When electrons in Mo2Se3S in P3m1 is calculated with r2SCAN with spin–orbit coupling (remark: The undoped crystal's own electrons and holes change the coefficient by 10 μV/K or more up to 10¹⁹ per cm³ at 900 K, and the second set's often at heavier doping and lower temperature too. Those values hang on the gap, and on giving electrons and holes the same relaxation time. r2SCAN usually makes a gap too narrow. HSE06 gives these bands a gap of 1.19 eV), the Seebeck coefficient at 600 K (doping 1e+18 per cm³) is -666 μV/K, the Seebeck coefficient at 600 K (doping 1e+19 per cm³) is -470 μV/K, the Seebeck coefficient at 600 K (doping 1e+20 per cm³) is -279 μV/K and the Seebeck coefficient at 600 K (doping 1e+21 per cm³) is -119 μV/K.

We ran r²SCAN on Ca3TeO6 in R-3 and found that its rms displacement along one axis at 298 K (Ca) is 0.075 Å, its rms displacement along one axis at 298 K (Te) is 0.058 Å and its rms displacement along one axis at 298 K (O) is 0.082 Å.

When MgPSe2S in C2/m is calculated with r2SCAN+rVV10, the isochoric specific heat at 298 K is 0.448 J/(g K).

When NaCaAsO4 in Pnma (temp. 600 K) is calculated with r²SCAN, the frequency below which heat is carried (50%) is 59 cm-1 and the frequency below which heat is carried (90%) is 142 cm-1.

When Cu2Ge2AsP3 in C2 (temp. 600 K) is calculated with r²SCAN, the frequency below which heat is carried in 100 nm grains (50%) is 62 cm-1 and the frequency below which heat is carried in 100 nm grains (90%) is 134 cm-1.

We ran r2SCAN+rVV10 on pyrite-type CdSe2 in Pa-3 (temp. 300 K) and found that its cubic forces at classical thermal displacements percent of harmonic is 22, its four phonon percent of heat carrying phonons scattering is 11 and its tunnelling percent of conductivity is 13.

We ran r2SCAN with spin–orbit coupling on MgGe2Se3 in Immm (remark: The undoped crystal's own electrons and holes change the coefficient by 10 μV/K or more up to 10¹⁹ per cm³ at 900 K, and the second set's often at heavier doping and lower temperature too. Those values hang on the gap, and on giving electrons and holes the same relaxation time. r2SCAN usually makes a gap too narrow. HSE06 gives these bands a gap of 0.88 eV) and found that its undoped Seebeck coefficient (600 K) is -59 μV/K and its undoped Seebeck coefficient (900 K) is -47 μV/K.

When Zn3As2O6 in P21/c (temp. 300 K) is calculated with r²SCAN, the median speed (heat carriers along the best direction) is 1.6 km/s and the median lifetime (heat carriers along the best direction) is 9.3 ps.

We ran r²SCAN on Ta2C in Pnnm and found that its electron phonon coupling lambda is 0.22, its three lowest branches share of lambda is 27 %, its superconducting temperature is 0.00 K, its superconducting temperature anisotropic is 0.00 K, its Sommerfeld coefficient with phonon enhancement is 1.9 mJ/(K² mol of formula units) and its states of both spins at Fermi level is 0.23 per eV per atom. In the lab, Ta2C (P-3m1) shows a superconducting temperature of 3.26 K.

When Sr3Al3N5 in P-1 (temp. 300 K) is calculated with r²SCAN, the cubic forces at classical thermal displacements percent of harmonic is 14, the four phonon percent of heat carrying phonons scattering is 5 and the tunnelling percent of conductivity is 7.

When n-type conduction in BaTeO3 in P21/m is calculated with HSE06 with spin–orbit coupling, the Seebeck coefficient at 300 K (doping 1e+18 per cm³) is -654 μV/K, the Seebeck coefficient at 300 K (doping 1e+19 per cm³) is -455 μV/K, the Seebeck coefficient at 300 K (doping 1e+20 per cm³) is -257 μV/K and the Seebeck coefficient at 300 K (doping 1e+21 per cm³) is -67 μV/K.

When electrons in Pb2Te3 in C2/c is calculated with HSE06 with spin–orbit coupling, the Seebeck coefficient at 300 K (doping 1e+18 per cm³) is -443 μV/K, the Seebeck coefficient at 300 K (doping 1e+19 per cm³) is -250 μV/K, the Seebeck coefficient at 300 K (doping 1e+20 per cm³) is -91 μV/K and the Seebeck coefficient at 300 K (doping 1e+21 per cm³) is -31 μV/K.